Calculated properties

1. Ti at the Σ11 (332)[1-10] STGB in bcc Mo, one solute atom per 0.93 nm²: RPBE (remark: the same calculation in r2SCAN missed its lab check) lowest segregation energy, referenced to a substitutional site in bulk Mo (negative values favour segregation) 0.09 eV